Calculated properties

Calculations on InFe2Hf3 (101) (P4/mmm, No. 123) (11.7 Å thick film) with optB86b-vdW yield a density of states N(E) averaged over approximately E_F ± 0.2 eV of 0.890 states/eV per atom.
Calculations on an isolated sheet of Sn3Ti2S4Se6 (Cm, No. 8) (2-layer) with HSE06+D3(BJ) (remark: doubtful) yield a valence band maximum below the vacuum level of 6.3 eV.
Calculations on the neutral He interstitial in RbGeO6I (P312, No. 149) (27-atom supercell, referenced to the pure elements) with OFR2 (remark: doubtful: it includes the strain energy of another functional's geometry) yield an energy of formation of 0.1 eV.
Calculations on Al6Ir5 (001) (Immm, No. 71) (19.0 Å thick film) with SevenNet-0 (machine-learned potential) yield a surface energy γ of 1.6 J/m^2.
Calculations on a neutral O vacancy (site 1 of 2) in titanium orthosilicate (P63mc, No. 186) (simulation box of 36 atoms) with HSE06 yield a calculated largest energy gap near the Fermi level of 3.972 eV and a calculated ε(lowest unoccupied) − ε(highest occupied) of 3.972 eV.
Calculations on Zn2MoZr3 (Cmmm, No. 65) with SevenNet-0 (machine-learned potential) yield a bulk modulus B of 107 GPa.
With PBEsol, we obtain for SnInAg (110) (F-43m, No. 216) (9.3 Å thick film) a calculated energy band gap of 0.0 eV.
Calculations on VLaOSe2 (010) (C2/m, No. 12) (7.8 Å thick film) with HSE06 (remark: doubtful: it includes the strain energy of another functional's geometry) yield a surface energy γ of 0.9 J/m^2.